Computed values

rhombohedral ordered In0.6Al0.4As (R3m)
functional: DFT (PBEsol)
calculated band gap: 0.20 eV

monoclinic Ba2ZnO3 (C2/c)
functional: r2SCAN+D3(BJ)
mean electronic relative permittivity: 4.017
long-wavelength refractive index (mean over directions): 2.004

monoclinic CdCuAg4 (C2/m)
functional: r2SCAN meta-GGA
energy of formation: 0.03 eV/atom

orthorhombic CaYbCo4Ge4 (Cmmm)
functional: rev-vdW-DF2
remark: 4f levels left out
calculated band gap: 0.00 eV

Ca2IrRhN2 (Pmmm)
functional: r2SCAN+SOC
volume: 16.2 Å³/atom

trigonal TiSnS4 (P-3m1), ε_biax = +1.5% in the (0001) plane
functional: r2SCAN+rVV10
calculated band gap: 0.61 eV

CsInBiH (P3m1)
functional: r2SCAN meta-GGA
remark: without LO-TO splitting
top optical phonon: 1411 cm-1

rhombohedral ordered Cd0.6Zn0.4Se0.4Te0.6 (R3m), ε_biax = +0.75% in the (0001) plane
functional: HSE06 hybrid DFT
lattice constant a: 4.435 Å
lattice constant c: 53.70 Å
density: 5.494 g/cm³
mean distance to the nearest neighbour: 2.645 Å
shortest distance from Se to its first shell of neighbours: 2.470 Å
longest distance from Se to its first shell of neighbours: 2.694 Å

rhombohedral Al3PO7 (R3m)
functional: DFT (PBEsol)
static permittivity: 7.5

monoclinic FeC2N2Se2 (C2/m)
functional: rVV10
remark: not the ground state
Poisson's ratio (Hill average): 0.290

rhombohedral Sr2MgAu (R3m)
functional: DFT-LDA
calculated band gap: 0.00 eV

orthorhombic ordered Ba2Si0.5Ge0.5O4 (Pmn21), pressure: 8 GPa
functional: DFT (PBEsol)
lowest optical phonon at the zone centre (negative if imaginary): 62.14 cm⁻¹

Ir, ε_biax = +0.8% in the (111) plane
functional: PET-OMAD-S (machine-learned potential)
energy relative to the unstrained cell: 4.693 meV/atom
mean in-plane stress, positive in tension: 6.542 GPa

trigonal AgCuF6 (P312), [11-20], [1-100] shear strain component = +3.6%
functional: r2SCAN+D4
net moment: 0.00 μB/atom

Fe3In (Pm-3m)
functional: HSE06 hybrid DFT
volume: 14.6 Å³/atom

hexagonal RbAgS (P63/mmc)
functional: r2SCAN meta-GGA
mean electron mass: 0.14 m_e

Ti4GaPb (P-6m2)
functional: HSE06 hybrid DFT
elastic constant C44: 63.81 GPa
Poisson's ratio (Hill average): 0.282
longitudinal speed of sound in a polycrystal: 5.333 km/s
transverse speed of sound in a polycrystal: 2.937 km/s
elastic Debye temperature: 376.1 K

V2GeO (R3m)
functional: r2SCAN meta-GGA
density of states within about 0.2 eV of the Fermi level: 0.930 states/eV per atom
mean Fermi velocity: 1.729 10⁵ m/s

LuGeS (P4/nmm)
functional: PET-MAD-S 1.6 (machine-learned potential)
bulk modulus: 89 GPa

monoclinic NaY2AgSe4 (P2/m)
functional: HSE06 hybrid DFT
remark: without LO-TO splitting
top optical phonon: 219 cm-1

cubic TiRuCoGa (F-43m)
functional: rSCAN
volume: 13.0 Å³/atom

Fe2CoNi5 (P2/m)
functional: DFT (PBEsol)
net moment: 1.26 μB/atom

orthorhombic ordered Mg0.2Cd0.2Zn0.6Se (Imm2)
functional: MACE-MPA-0 (machine-learned potential)
volume: 25.6 Å³/atom

Ga2AlBAs4 (P3m1)
functional: GFN1-xTB (tight binding)
shear modulus (Hill average): 32.22 GPa
Young's modulus (Hill average): 84.63 GPa
elastic constant C11: 121.2 GPa
elastic constant C12: 58.50 GPa
elastic constant C13: 39.86 GPa
elastic constant C33: 161.9 GPa

trigonal TiSTe (P-3m1), ε_biax = -4.5% in the (0001) plane
functional: r2SCAN+rVV10
lowest optical phonon at the zone centre (negative if imaginary): 32.80 cm⁻¹

A15 Mo3Sn, ε_biax = -3% in the (001) plane
functional: HSE06 hybrid DFT
lowest optical phonon at the zone centre (negative if imaginary): 104.0 cm⁻¹

monoclinic AlPS2Se2 (C2)
functional: AFQMC
cohesive energy: 3.650 eV/atom

tetragonal CaSnS2 (P4/nmm), input structure in space group P21/m
functional: PET-OMat-S (machine-learned potential)
volume: 24.4 Å³/atom

tetragonal ordered Cd0.6Hg0.4Te (I-4m2)
functional: PBEsol0+SOC
calculated smallest direct gap: 1.055 eV

monoclinic Ba2In2O5 (P21/c)
functional: DFT-LDA
mean electron mass: 0.41 m_e

Zr2Ni2GaSb (I-42d)
functional: DFT (PBEsol)
bulk modulus: 139 GPa

tetragonal ordered Ga0.75Al0.25P (P-4m2)
functional: PBEsol on HSE06 bands+SOC
electron mobility at 300 K (along c): 237.8 cm²/(V s)
electron mobility at 300 K (normal to the strained plane): 237.8 cm²/(V s)